First-principles data

With r2SCAN ΔSCF on r2SCAN+rVV10 geometries, we obtain for a C atom (bonded to 2 H, N and C; one of 4 alike) of intact adsorbed Hf(NEtMe)4 on clean (010) face of orthorhombic NiSi (Pnma, shortest axis b) (adsorption density 0.44 nm⁻²) (remark: not checked against measurements; the thin slab distorts; the surface is metastable, as it has a lower form; the hole is probably overscreened in this small cell; a charge-transfer final state, so the main line may lie higher) a core-level C 1s binding-energy shift (relative to C bonded to 2 H, N and C in gaseous Hf(NEtMe)4, after adding the adsorbate-free surface's work function) of 0.31 eV and a final-state (screening) part of the C 1s shift (relative to C bonded to 2 H, N and C in gaseous Hf(NEtMe)4, after adding the adsorbate-free surface's work function) of -1.42 eV.
With DFT-HSE06, we obtain for substitutional Hg in diamond-cubic Ge (Fd3̄m) (at the measured lattice, charge 0, spin 1, about C3v symmetry, nucleus: Ge with 3 Ge at 2.42 to 2.44 Å and 1 Hg at 2.57 Å, 2.57 Å from the atom with the most spin, mean of 3 alike) (remark: the ground state is unsure; probably depends on the cell's size; sensitive to the k-mesh; the isotropic part lacks core polarization) a ⁷³Ge isotropic HF parameter a of -11.8 MHz and a uniaxial part (A∥ − A_iso)/2 of the Ge-73 hyperfine tensor of -5.22 MHz.
With ωB97M-V/SMD//B3LYP-D4, we obtain for the third transition state in the aqueous cleavage of the Si-O bond of Si(CH3)(OH)2-OSiH3 (a cluster model of a low-k organosilicate) by HF (2 further explicit waters, etchant at 1 mol/L, associative path; at this point: Si-O breaks) a Wiberg index of the scissile Si–O bond to the leaving group of 0.20, a partial charge on the central Si from IAO population analysis of 1.86 e and an IAO charge on the leaving O of -0.87 e.
Calculations on the reaction Hf-O + NH3 → Hf-NH2 + H-O of one molecule with one Hf-O bond in amorphous phase of Hf₂Si₂O₅N₂ (at one 1.89 Å bond picked as typical, with the attacked Hf bonded to 3 O and 2 N, and the leaving O to 1 Si and 1 Hf at an angle of 157° to the bond) with r2SCAN+rVV10 (remark: this method missed its lab check on reaction energies; a learned potential made the glass; the search is unsure in glasses with a metal; the attacked bond doesn't fully break) yield an E(product) − E(empty glass) − E(free molecule) of 1.09 eV.